| Formula | Space group | Case | Functional | Average N–Si bond length over 2 bonds to the defect N [angstrom] |
|---|---|---|---|---|
| Si2N2O | Cmc21 | N on the O site (N_O), charge 0, Cs symmetry | PBEsol at r2SCAN's lattice | 1.682 |